Simulation summary

Sc$_3$MgIn (space group Cmcm) was studied in r²SCAN, where its rigidity modulus equals 34 GPa and its elastic modulus (E) equals 86 GPa. Within r²SCAN, Nb$_2$Sn (space group P4$_2$/mnm) is found to have a rigidity modulus of 56 GPa and an elastic modulus (E) of 151 GPa. Within r²SCAN, LiGdZn2Ge2 (space group P63/mmc) is found to have a rigidity modulus of 46 GPa and an elastic modulus (E) of 114 GPa. Within r²SCAN, MgPtO$_3$ (space group R3c) is found to have a rigidity modulus of 95 GPa and an elastic modulus (E) of 247 GPa. Cs8Cu16V7MoSe32 (space group P1) was studied in r²SCAN+rVV10, where its rigidity modulus equals 10 GPa and its elastic modulus (E) equals 27 GPa. Within r²SCAN, NbPd6Au5 (space group Cmmm) is found to have a rigidity modulus of 53 GPa and an elastic modulus (E) of 146 GPa. β-InSe (space group P63/mmc) was studied in r²SCAN, where its rigidity modulus equals 11 GPa and its elastic modulus (E) equals 29 GPa. Within r²SCAN, SrHfO$_3$ (space group R$\bar{3}$) is found to have a rigidity modulus of 54 GPa and an elastic modulus (E) of 143 GPa. In experiments on SrHfO3 (orthorhombic perovskite, Pnma), the shear modulus is 87.9 GPa (ceramic, 298 K, 91% dense, ultrasonic pulse-echo) and the Young's modulus is 220 GPa (ceramic, 298 K, 91% dense, ultrasonic pulse-echo). ZnInGaS$_4$ (space group I$\bar{4}$) was studied in r²SCAN+rVV10, where its rigidity modulus equals 25 GPa and its elastic modulus (E) equals 64 GPa. Within r²SCAN, Ca$_2$Rh$_2$As (space group Fdd2) is found to have a rigidity modulus of 33 GPa and an elastic modulus (E) of 86 GPa. Within r²SCAN, Pt$_8$Ga$_7$Sn$_8$Te (space group F$\bar{4}$3m) is found to have a rigidity modulus of 29 GPa and an elastic modulus (E) of 81 GPa. Within r²SCAN, Hf$_5$Ir$_3$ (space group P6$_1$22) is found to have a rigidity modulus of 54 GPa and an elastic modulus (E) of 146 GPa.